| Compound | Symmetry | Functional | Remark | Enthalpy of mixing ΔH_mix from the P3m1 end members Ga₂AsSb and Ga₂PSb [meV per atom] |
|---|---|---|---|---|
| Ga₆As₂PSb₃ | No. 157 | DFT (r2SCAN) | doubtful: it includes the strain energy of another functional's geometry | -1.392 |